Computed values

* Nb5Ge in Cmmm: SCAN+rVV10 (remark: doubtful: it includes the strain energy of another functional's geometry) enthalpy of formation -0.21 eV atom⁻¹
* NbPd2 in Cmcm: DFT-LDA (remark: doubtful: it includes the strain energy of another functional's geometry) enthalpy of formation -0.42 eV atom⁻¹
* RbLiO in F-43m: SevenNet-0 (machine-learned potential) enthalpy of formation -0.88 eV atom⁻¹
* Zr3TiS8 in R-3m: SevenNet-0 (machine-learned potential) enthalpy of formation -1.43 eV atom⁻¹
* PtSiS in Pca2_1: r2SCAN meta-GGA enthalpy of formation -0.84 eV atom⁻¹
* Ca2MgTeO6 in C2/m: r2SCAN meta-GGA enthalpy of formation -2.53 eV atom⁻¹
* Ba2MgIn3 in Cm: r²SCAN+SOC (remark: doubtful: it includes the strain energy of another functional's geometry) enthalpy of formation -0.55 eV atom⁻¹
* Sn2GeS3Se3 in P3m1: HSE06+D3(BJ) enthalpy of formation -0.42 eV atom⁻¹
* Sc2SnSeS3 in Cm: r²SCAN+SOC enthalpy of formation -1.63 eV atom⁻¹
* Ba2LaZrO6 in C2/m: DFT (PBEsol) enthalpy of formation -3.01 eV atom⁻¹
* Ag2CuPS4 in I-4: PET-OMAD-S (machine-learned potential) enthalpy of formation -0.24 eV atom⁻¹
* Sc2InAl3Sb6 in Pm: r2SCAN meta-GGA enthalpy of formation -0.31 eV atom⁻¹
* lithium orthoniobate (Li3NbO4) in I-42m: DFT (PBEsol) enthalpy of formation -2.43 eV atom⁻¹
* CaAs2O6 in C2/m: optPBE-vdW enthalpy of formation -1.75 eV atom⁻¹
* V5Mg in Cmmm: DFT (PBEsol) enthalpy of formation 0.22 eV atom⁻¹
* RhPt4Al5 in P4/mmm: PET-OMat-S (machine-learned potential) enthalpy of formation -0.96 eV atom⁻¹
* Zn5S4Se in R3m: MACE-MPA-0 (machine-learned potential) enthalpy of formation -0.79 eV atom⁻¹
* cobalt diboride (CoB2) in Pmmn: r2SCAN meta-GGA enthalpy of formation -0.05 eV atom⁻¹
* Cd5Be3Se4Te4 in R3m: DFT (PBEsol) enthalpy of formation -0.38 eV atom⁻¹
* Ag6InSb in P-6m2: DFT-LDA (remark: doubtful: it includes the strain energy of another functional's geometry) enthalpy of formation 0.02 eV atom⁻¹
* In4P2AsSb in R3m: DFT (PBEsol) enthalpy of formation -0.13 eV atom⁻¹
* Hf2ZnGa in Fm-3m: r2SCAN meta-GGA enthalpy of formation -0.28 eV atom⁻¹
* Si3As4 in P6_3/m: BEEF-vdW enthalpy of formation 0.24 eV atom⁻¹
* La3NOSe2 in C2/m: r2SCAN meta-GGA enthalpy of formation -2.59 eV atom⁻¹
* MoRh2 in Immm: WC enthalpy of formation -0.18 eV atom⁻¹
* Na2AgTlBr5Cl in P1: DFT (PBEsol) enthalpy of formation -1.02 eV atom⁻¹
* Ni4LiSb in C2/m: r2SCAN meta-GGA enthalpy of formation -0.10 eV atom⁻¹
* Nb7W in I4/mmm: PET-MAD-S 1.6 (machine-learned potential) enthalpy of formation -0.01 eV atom⁻¹
* CuHg2GaS4 in I-4: r2SCAN meta-GGA enthalpy of formation -0.48 eV atom⁻¹
* ErSeF in P4/nmm: SOGGA (remark: doubtful: it includes the strain energy of another functional's geometry) enthalpy of formation -2.71 eV atom⁻¹
* AgIn3As2S2 in P-4m2: HSE06 hybrid DFT enthalpy of formation -0.44 eV atom⁻¹
* ScAs3Se4Te2 in Cm: r2SCAN meta-GGA (remark: doubtful: it includes the strain energy of another functional's geometry) enthalpy of formation -0.47 eV atom⁻¹